Calculated properties

compound & symmetry & case & functional & remark & result \\
\hline
CoCl$_{2}$ adsorbed on (100)-oriented, Co/Si-terminated CoSi after prior adsorption of 15.4 H atoms per nm² & - & in-plane cell area 1.17 nm² & r2SCAN+rVV10//rev-vdW-DF2 & the same calculation in rev-vdW-DF2 missed its lab check on clean surfaces; the slab's lower magnetic state isn't used & adsorption energy E$_{ads}$ (negative = bound) -2.27 eV; change in adsorption energy relative to the clean surface (positive = weaker binding) 1.17 eV \\
zirconium diboride & P6/mmm & point defect $\mathrm{C_{i}}$, most favorable C site, 2-fold coordinated by B, μ_C = μ(diamond) & r2SCAN & not checked against measurements & solution energy E$_{sol}$ excluding zero-point energy 4.49 eV \\
amorphous In-Ga-Zn-O (In:Ga:Zn = 4:1:1) & - & O atom (bonded to 2 In and 1 Zn; 3.40 Å from the defect) at interstitial H (charge -1; as H on metal; nearest metals Zn at 1.6 Å, In at 2.4 Å, Ga at 2.9 Å, In at 3.0 Å and In at 3.0 Å) & LAK on r2SCAN geometries & such values missed their lab check; a learned potential made the glass; usually not the lowest form at this charge & C_Q (e²qQ/h) of ¹⁷O 4.87 MHz \\
CF$_{2}$C(O)CHC(CF$_{3}$)O(ads) → CF$_{2}$C(O)CC(CF$_{3}$)O(ads) + H(ads) on Al/Cu-terminated η2-CuAl(001) in the b < c < a axis setting & - & - & harmonic transition-state theory on rev-vdW-DF2 & this method missed its lab check on barriers & 200 °C forward rate constant, log10(k/s⁻¹) -2.9; 300 °C forward rate constant, log10(k/s⁻¹) 0.0; 400 °C forward rate constant, log10(k/s⁻¹) 2.0; common logarithm of the rate constant of the back reaction in s⁻¹ per site, at 300 °C and unit coverages 4.3 \\
monoclinic hafnium oxide & - & $\mathrm{Ca_{Hf}}$–$\mathrm{N_{O}}$, charge +2, spin 1/2, on the O site with 3 Hf at a mean 2.08 Å, about C1 symmetry, nucleus: O with 3 Hf at 2.05 to 2.12 Å, 2.59 Å from the atom with the most spin & DD-PBE0 on HSE06 geometries & - & ¹⁷O A$_{iso}$ -4.43 MHz; ¹⁷O anisotropic hfi parameter (A∥ − a)/2 -3.82 MHz; eQV_zz/h at the ¹⁷O nucleus -0.98 MHz; integrated spin magnetization in the atom's Voronoi volume 0.021 electrons \\
Ge4SeS3 & P-1 & Br on S's site, an ordered alloy, on the 2i site with 3 Ge neighbours at a mean 2.44 Å & HSE06 & - & r$_{min}$(Br–Ge), charge state q = +1 2.67 Å; bromine displacement from the lattice site in the +1 charge state 0.03 Å; r$_{min}$(Br–Ge), charge state q = -1 2.68 Å; bromine displacement from the lattice site in the -1 charge state 0.37 Å \\
atomic H adsorbed on Ni-terminated δ-Ni2Si(100) (axes b < a < c) precovered with 3.8 SiCl per nm² & - & 1.05 nm² cell & optB88-vdW//rev-vdW-DF2 & the same calculation in rev-vdW-DF2 missed its lab check on clean surfaces & E$_{form}$ (ref. H$_{2}$(g)) -0.27 eV; change in adsorption energy relative to the clean surface (positive = weaker binding) -0.05 eV \\
4H-silicon carbide & P6$_{3}$mc & $\mathrm{Ge_{Si}}$–$\mathrm{P_{Si}}$, 4H polytype, charge +1, Cs symmetry, atom: the defect's P, with 4 C as neighbours & HSE06 at r2SCAN's lattice & - & ω$_{E}$ (stiffest axis, all other atoms clamped) 529 1/cm \\
Au on Si's site near the interface of pseudomorphic Si0.75Ge0.25 on Si(001) & - & 2.0 Å into the Si from interface 1, at a site bonded to 4 Si & r2SCAN & one site in one model; one charge is only metastable & +2/+1 trap level above the Si$_{0.75}$Ge$_{0.25}$ valence band edge -0.33 eV; +1/0 trap level above the Si$_{0.75}$Ge$_{0.25}$ valence band edge -0.05 eV; -1/-2 trap level above the Si$_{0.75}$Ge$_{0.25}$ valence band edge 0.67 eV \\
WCl$_{5}$ on clean Si$_{0.5}$Ge$_{0.5}$(100)-p(2×2) with buckled dimers & - & coverage 0.82 per nm², reacted: split into WCl3 (on Ge) and 2 × Cl (on Si), 2 W-Cl bonds opened & r2SCAN+rVV10 & this method missed its lab check; one random arrangement of the alloy; other products may be lower & energy change on reactive adsorption of the gas-phase molecule (negative if exothermic) -3.49 eV \\
2H-molybdenum diselenide & - & point defect $\mathrm{Co_{Mo}}$ & G₀W₀@r2SCAN + r2SCAN+rVV10 relaxation energies & less sure for a partly filled d or f shell; not converged with the cell's size; not checked against measurements & (+/0) level relative to the valence band maximum 0.19 eV \\
gallium nitride & - & $\mathrm{Li_{Ga}}$–$\mathrm{Sc_{Ga}}$, charge -1, spin 1/2, about C1 symmetry, nucleus: Ga with 4 N at 1.92 to 1.95 Å, 1.95 Å from the atom with the most spin & DD-PBE0 on HSE06 geometries & - & ⁶⁹Ga quadrupole coupling constant 13.5 MHz; integrated spin magnetization in the atom's Voronoi volume -0.003 electrons \\
the reaction SiH3N(CH3)2* → SiH2N(CH3)2* + H* on Ni/Si-terminated NiSi(111) precovered with 1.9 Me-amd per nm² & - & 1.54 nm² cell, Me-amd: N,N'-dimethylacetamidinate & r2SCAN+rVV10//rev-vdW-DF2 & the same calculation in rev-vdW-DF2 missed its lab check on clean surfaces' barriers; the layer rearranges into a higher form than its reference, and a lower one may exist; an adsorbed state may be short-lived; the search may have missed a lower arrangement of the layer & E$_{TS}$ − E$_{IS}$, with the adsorbed reactant as initial state 0.38 eV \\
interstitial Mo in amorphous Ta$_{3}$N$_{5}$ & - & charge state q = 0, lowest-energy site per supercell, averaged over supercells & r2SCAN+rVV10 on r2SCAN geometries & not checked against measurements; a learned potential made the glass; charge or spin leaves the guest in some cells & solution energy with bulk molybdenum as the reference state -0.54 eV; insertion energy relative to an isolated Mo atom -6.53 eV \\
Cu2O & Pn-3m & interstitial H, net spin 1 μB at charge 0 and 0 μB at charge -1, in a metastable form at charge -1 & HISS & from an extrapolated curve; such barriers missed their lab check, and real ones can be far lower & classical hole-capture energy barrier from the crossing of the configuration-coordinate curves, initial charge -1 2.48 eV \\
SnS-type SnSiTe$_{2}$ monolayer, SiTe side up and SnTe side down & - & geometry optimization started from a polar phase & LDA & not checked against measurements; another form is lower than the polar one & length of the armchair lattice vector 4.401 Å; a$_{zigzag}$ 4.243 Å; thickness measured from the bottom atomic plane to the top atomic plane 2.94 Å; off-centre shift of the cations in the armchair direction 0.258 Å; in-plane electric polarisation (P_2D) 300 pC/m; V(top vacuum) − V(bottom vacuum) -0.442 V \\